SiO$_2$ layer on Si(001), Si dangling bond (backed by three Si, a model of the Pb1 centre) near the interface, 0.6 Å into the Si from interface 2, total charge 0, reaction: Si-H + H2S → Si-SH + H2
functional: r2SCAN + harmonic transition-state theory
remark: one path at one site in one model; only H's modes are counted; no tunnelling; not checked against measurements
kinetic isotope effect on the reverse rate, hydrogen over deuterium (at 125 °C): 2.7
kinetic isotope effect on the reverse rate, hydrogen over deuterium (at 400 °C): 2.3

a regular Si-N bond near the interface of nitrided SiO2 on the polar faces of 4H-SiC, 0.3 Å into the amorphous SiO2 from interface 1, the Si face, (0001), of 4H-SiC against nitrided SiO2, total charge 0, reaction: Si-N + HF → Si-F + H-N
functional: r2SCAN + harmonic transition-state theory
remark: one path at one site in one model; an end point may not be fully relaxed; more than one step, with one saddle converged; only H's modes are counted, with one too many at the saddle; no tunnelling; not checked against measurements
kinetic isotope effect on the reverse rate, hydrogen over deuterium (at 125 °C): 1.0
kinetic isotope effect on the reverse rate, hydrogen over deuterium (at 400 °C): 1.0